* Ba8AgSn2 (C2/m, #12): DFT (r2SCAN) electrons per atom (filled shells, Sn 5p) 4.4, band centre from the Fermi level (filled shells, Sn 5p) -1.38 eV
* NiGe14Si17 (Pm, #6): hybrid DFT (HSE06) theoretical band gap 0.00 eV
* RbKOs2O8 (I-4m2, #119): DFT (r2SCAN) mean electron effective mass 14.00 m_e
* C18H10BF2N3 (P-1, #2): r2SCAN+rVV10 shifted to the HSE06 gap refractive index at 589 nm (nearly perpendicular to the bc plane) 1.59, refractive index at 589 nm (at 17° from b) 2.32, refractive index at 589 nm (at 26° from c) 4.54
* Na4Ca2SnP4 (Cc): r2SCAN+rVV10 mean Bader charge (Na) 0.82 e, mean Bader charge (Ca) 1.43 e, mean Bader charge (Sn) 0.79 e, mean Bader charge (P) -1.73 e
* Y4ScCu5 (P4/mmm, #123): DFT (r2SCAN) mean Bader basin volume (Y) 16.7 Å³, mean Bader basin volume (Sc) 12.0 Å³, mean Bader basin volume (Cu) 24.2 Å³
* Fr3Cu3Ta2S8 (C2): r2SCAN+rVV10 nearest neighbours (Ta–S) 2.26 Å, nearest neighbours (Cu–S) 2.32 Å, nearest neighbours (Fr–S) 3.48 Å
* Ni2RhZnC (P4/mmm, #123): DFT (r2SCAN) mean Bader basin volume (Ni) 10.8 Å³, mean Bader basin volume (Rh) 15.0 Å³, mean Bader basin volume (Zn) 11.9 Å³, mean Bader basin volume (C) 7.5 Å³